Simulation summary

Compound  Space group  Case  Theory  Result
orthorhombic Cd$_{3}$ZnTe$_{3}$S  Pmm2, no. 25  under uniaxial strain of +1% in the [001] direction  HSE06  calculated lowest direct bandgap 1.251 eV; total energy per atom referenced to zero strain 0.285 meV atom⁻¹; stress along the uniaxial loading direction (positive for tension) 0.299 GPa
TeICl  P1  -  DD-RSH-CAM  calculated lowest direct bandgap 1.791 eV
trigonal Cs$_{2}$LiInCl$_{6}$  P$\bar{3}$m1, no. 164  -  PBEsol  calculated lowest direct bandgap 3.580 eV
orthorhombic CsAuMgTe$_{2}$  Cmme, no. 67  under biaxial strain of -1.5% in the (010) plane  EV93  calculated lowest direct bandgap 2.779 eV
rhombohedral CaSc$_{2}$SnO$_{6}$  R3, no. 146  -  r2SCAN0+SOC  calculated lowest direct bandgap 6.505 eV
rhombohedral BaSrAsI  R3m, no. 160  under biaxial strain of +0.8% in the (11$\bar{2}$0) plane  vdW-DF2  calculated lowest direct bandgap 1.442 eV
rhombohedral HgCd$_{4}$Se$_{2}$Te$_{3}$  R3m, no. 160  -  HISS  calculated lowest direct bandgap 1.067 eV; hole effective mass m$_{h}$* harmonically averaged over directions 0.231 m0
monoclinic MgHg$_{3}$TeSe$_{3}$  Cm, no. 8  -  GW (G₀W₀@r2SCAN)  calculated lowest direct bandgap 0.625 eV
tetragonal AlGa$_{2}$PAs$_{2}$  I$\bar{4}$m2, no. 119  under uniaxial strain of +3% in the [100] direction  TPSSh  calculated lowest direct bandgap 1.800 eV
Na3LiSe2  P-4m2  -  HSE06  calculated lowest direct bandgap 3.252 eV
rhombohedral ScGeSbTe$_{4}$  R3m, no. 160  under biaxial strain of +1.5% in the (0001) plane  HSE06  calculated lowest direct bandgap 0.437 eV
orthorhombic Bi$_{2}$S$_{2}$BrI  Pmm2, no. 25  fixed Lu$_{2}$S$_{2}$BrI cell  optB88-vdW  calculated lowest direct bandgap 1.355 eV